First-principles data

Mg4Zn3In (P4/mmm) was studied in GGA-PBEsol, where its theoretical band gap equals 0.00 eV.
Si2Ge3C (Imm2) was studied in r²SCAN, where its theoretical band gap equals 0.00 eV.
Ni2AuAg (Fm-3m) was studied in MACE-MPA-0 (machine-learned potential), where its stiffness matrix element C11 equals 124.8 GPa, its stiffness matrix element C12 equals 135.6 GPa and its stiffness matrix element C44 equals 92.04 GPa.
Within HSE, orthorhombic SnGaRh₆ (#65) is found to have a theoretical band gap of 0.00 eV.
orthorhombic Al₂InSbAs₂ (#71) was studied in r2SCAN-L (remark: doubtful: it includes the strain energy of another functional's geometry), where its enthalpy of formation equals -0.09 eV per atom.
MgB2S4 (I4/m) was studied in GGA-PBEsol, where its mean high-frequency relative permittivity equals 5.734, its static refractive index n(0) averaged over directions equals 2.394 and its Δn (ne − no) equals 0.249.
monoclinic GeNbSi₂C₃Sn (#8) was studied in GGA-PBEsol, where its volume equals 15.1 Å³/atom.
Cu2MoBr6 (R-3) (-2.4% biaxial strain in the (0001) plane) was studied in r2SCAN+D3(BJ), where its volume equals 24.7 Å³/atom.
Within PBEsol+SOC, cubic ZnPtHfMg (#216) (pressurized to 10 GPa) is found to have a mean density of states in a window of roughly ±0.2 eV centred on EF of 0.406 states/eV per atom and an average band velocity magnitude at EF of 3.831 10⁵ m/s.
Within r²SCAN, tetragonal MgBa₂O₂I₂ (#139) is found to have a lowest zone-centre optic mode frequency (negative when imaginary) of 51.20 cm⁻¹, a mean high-frequency relative permittivity of 3.841, a static refractive index n(0) averaged over directions of 1.960 and a Δn (ne − no) of -0.001.
rhombohedral ordered Ba₀.₅Sr₀.₅HfO₃ (#146) was studied in r2SCAN+D3(BJ)-ATM, where its mh* (harmonic average over directions) equals 2.563 m_0 and its largest normal-mode wavenumber at the simulation cell's Brillouin-zone center equals 678.3 cm⁻¹.
trigonal Cd₃Mg₃Se₅Te (#156) was studied in PET-OMAD-S (machine-learned potential), where its volume equals 28.1 Å³/atom.
Experimentally, unstrained TaSe2 (CdCl2 type, R-3m) has a = 3.446, c = 19.101 Å (X-ray powder diffraction) and a density of 8.593 g/cm³ (powder, X-ray density). Within r2SCAN+D3(BJ), TaSe2 (R-3m) (-0.75% uniaxial strain along [11-20]) is found to have a unit cell dimension c of 19.25 Å, a ρ of 8.420 g/cm^3, a mean nearest-neighbour distance of 2.587 Å, a smallest first-neighbour distance of selenium of 2.587 Å, a longest Se–X distance (X = first-shell neighbor) of 2.591 Å and an average transverse strain of 0.129 %.
Within GGA-PBEsol, CaO2 (Cmcm) (-1.5% biaxial strain in the (001) plane) (remark: without LO-TO splitting) is found to have a top zone-centre optical mode of 911 cm⁻¹.
AlNi3Pt4 (I4/mmm) was studied in EAM (force field), where its Voigt–Reuss–Hill shear modulus equals 57.02 GPa, its Young's modulus (Voigt–Reuss–Hill average) equals 156.5 GPa, its largest normal-mode wavenumber at the simulation cell's Brillouin-zone center equals 324.8 cm⁻¹, its Hill-averaged Poisson ratio equals 0.372, its polycrystalline longitudinal sound velocity equals 4.267 km s⁻¹ and its transverse wave speed cT in a polycrystalline solid equals 1.925 km s⁻¹.
orthorhombic ZrHf₂N (#71) was studied in HSE (remark: without LO-TO splitting), where its top zone-centre optical mode equals 570 cm⁻¹.
Within r²SCAN, Pb4CdSTe4 (R-3m) (at 4 GPa) is found to have a volume change of -6.997 %.
Within r²SCAN, trigonal Ca₂SrS₃ (#164) is found to have an enthalpy of formation of -2.45 eV per atom.
Within MACE-MPA-0 (machine-learned potential), PdPtSb2 (P-3m1) is found to have a largest normal-mode wavenumber at the simulation cell's Brillouin-zone center of 173.8 cm⁻¹.
Within GGA-PBEsol, tetragonal Mg₄O₃S (#121) (pressurized to 12 GPa) is found to have a volume of 11.6 Å³/atom.
Sr2RhGaN (P4/mmm) was studied in DFT-LDA, where its enthalpy of formation equals -0.73 eV per atom.
tetragonal ordered PbS₀.₂₅Se₀.₅Te₀.₂₅ (#123) (ε_biax = -1% in the (001) plane) was studied in PET-MAD-S 1.6 (machine-learned potential), where its E_strain equals 2.346 meV/atom and its avg. in-plane stress (+ = tension) equals -1.273 GPa.
trigonal GaIn₂NSb₂ (#156) (ε_biax = -1.5% in the (112̄0) plane) was studied in GGA-PBEsol, where its volume equals 25.2 Å³/atom.
orthorhombic AgMo₃ (#65) was studied in PET-OMAD-S (machine-learned potential), where its bulk modulus equals 213 GPa.
tetragonal Cu₂BeSiS₄ (#121) (ε_biax = +1% in the (100) plane) was studied in PET-MAD-S 1.6 (machine-learned potential), where its volume equals 16.7 Å³/atom.
In experiments on NbC0.5 (alloy, orthorhombic), the band gap is 0 eV (a metal, no gap). Within SCAN, tetragonal niobium subcarbide (Nb₂C) (#136) is found to have a theoretical band gap of 0.00 eV.
rhombohedral ordered Mg₀.₅Zn₀.₅Se (#160) was studied in PET-OMat-S (machine-learned potential) (remark: without LO-TO splitting), where its top zone-centre optical mode equals 282 cm⁻¹.
Experiment gives CrF3 (R-3c) a formation enthalpy of -1159 kJ/mol, or -3.003 eV/atom (298 K). Within HSE, rhombohedral chromium trifluoride (CrF₃) (#167) is found to have an enthalpy of formation of -3.05 eV per atom.
Within r2SCAN+D3(BJ), BiSb3S4F4 (Pm) (remark: doubtful) is found to have a mh* (harmonic average over directions) of 1.622 m_0.
rhombohedral ordered CdS₀.₆Se₀.₄ (#166) was studied in GGA-PBEsol (remark: without LO-TO splitting), where its top zone-centre optical mode equals 258 cm⁻¹.
orthorhombic Al₂GaIr (#63) was studied in HISS, where its mean density of states in a window of roughly ±0.2 eV centred on EF equals 0.128 states/eV per atom.
trigonal NbZrGeS₆ (#156) was studied in MVS, where its mean density of states in a window of roughly ±0.2 eV centred on EF equals 0.278 states/eV per atom.